First-principles data

Compound; System; Method; Remark; log10 of the uptake rate ratio, TiN(100) versus SiO2, 150 °C
bare TiN(100) vs. amorphous SiO2 (4.1 OH nm⁻²); "initial uptake of RuO4 after the inhibitor pivalic acid (100 Pa; a layer with a one-molecule gap in each cell wherever it stays), precursor partial pressure 10 Pa"; transition-state theory on rev-vdW-DF2//r2SCAN+rVV10 (no better than guessing on published processes); "this method missed its lab check on sticking probabilities; first steps on ideal surfaces, not a film's selectivity; one patch of a glass that a learned potential made; the slab has a lower form; this approach missed its lab check on selectivity; uptake on TiN(100) is rough"; 13.9